Computed values

PBE0@PBE predicts that the (1 1 0) facet of zincblende GeSi (#216) (7.9 Å film, hydrogen-capped) has an electron affinity of 2.73 eV.

GGA-PBE predicts that N at the O position (site 4 of 4) in LaNb2O8Y (#5) (1 in 16) has a net spin moment of the cell of 1 μB.

DFT-LDA predicts that the (11-20) surface of Pb2SeTe (R-3m) (8.9 Å film) has a surface energy of 0.46 J/m2.

HSE06+D3(BJ) gives In3GaP3As (Cm) a calculated band gap of 0.93 eV.